Within DFT-r2SCAN, RhAl<sub>5</sub> (space group #51) is found to have a R(450 nm) of 71 %, a R(550 nm) of 70 %, a R(633 nm) of 68 % and a R(650 nm) of 67 %.

Within r2SCAN+rVV10, La2YCoBi (space group P4/mmm) is found to have a R(450 nm) of 44 %, a R(550 nm) of 46 %, a R(633 nm) of 48 % and a R(650 nm) of 48 %.

Within DFT-r2SCAN, PdCuZnGa (space group F-43m) is found to have a R(450 nm) of 41 %, a R(550 nm) of 33 %, a R(633 nm) of 91 % and a R(650 nm) of 92 %.

Ca<sub>4</sub>Cu<sub>3</sub>Si (space group #25) was studied in DFT-r2SCAN, where its R(450 nm) equals 42 %, its R(550 nm) equals 52 %, its R(633 nm) equals 53 % and its R(650 nm) equals 55 %.

Ag<sub>2</sub>In<sub>3</sub>Sn<sub>4</sub> (space group #12) was studied in DFT-r2SCAN, where its R(450 nm) equals 79 %, its R(550 nm) equals 80 %, its R(633 nm) equals 80 % and its R(650 nm) equals 80 %.

Within DFT-r2SCAN, Sr<sub>2</sub>ScPd<sub>7</sub>P<sub>3</sub> (space group #119) is found to have a R(450 nm) of 42 %, a R(550 nm) of 53 %, a R(633 nm) of 54 % and a R(650 nm) of 54 %.

Within DFT-r2SCAN, HfTi<sub>5</sub> (space group #189) is found to have a R(450 nm) of 58 %, a R(550 nm) of 60 %, a R(633 nm) of 61 % and a R(650 nm) of 61 %.

Within DFT-r2SCAN, La2YAlO (space group P4/mmm) is found to have a R(450 nm) of 54 %, a R(550 nm) of 58 %, a R(633 nm) of 64 % and a R(650 nm) of 64 %.

Within DFT-r2SCAN, CaPd<sub>4</sub>In (space group #216) is found to have a R(450 nm) of 63 %, a R(550 nm) of 66 %, a R(633 nm) of 63 % and a R(650 nm) of 65 %.

Sr2Sc2Bi2As (space group I4/mmm) was studied in r2SCAN+rVV10, where its R(450 nm) equals 43 %, its R(550 nm) equals 38 %, its R(633 nm) equals 39 % and its R(650 nm) equals 39 %.

Within DFT-r2SCAN, ZrCoIrSn (space group F-43m) is found to have a R(450 nm) of 52 %, a R(550 nm) of 51 %, a R(633 nm) of 46 % and a R(650 nm) of 48 %.

Rb<sub>2</sub>NaCdF<sub>6</sub> (space group #225) was studied in DFT-r2SCAN, where its R(450 nm) equals 30 %, its R(550 nm) equals 21 %, its R(633 nm) equals 9 % and its R(650 nm) equals 7 %.

TaCoB<sub>4</sub> (space group #191) was studied in DFT-r2SCAN, where its R(450 nm) equals 47 %, its R(550 nm) equals 51 %, its R(633 nm) equals 53 % and its R(650 nm) equals 54 %.

Within DFT-r2SCAN, Co<sub>4</sub>InSn<sub>6</sub> (space group #121) is found to have a R(450 nm) of 50 %, a R(550 nm) of 50 %, a R(633 nm) of 48 % and a R(650 nm) of 48 %.

Within DFT-r2SCAN, Mg<sub>6</sub>Sb<sub>2</sub>N (space group #225) is found to have a R(450 nm) of 50 %, a R(550 nm) of 45 %, a R(633 nm) of 50 % and a R(650 nm) of 50 %.

Within DFT-r2SCAN, Th2Re2Si2C (space group C2/m) is found to have a R(450 nm) of 48 %, a R(550 nm) of 49 %, a R(633 nm) of 48 % and a R(650 nm) of 47 %.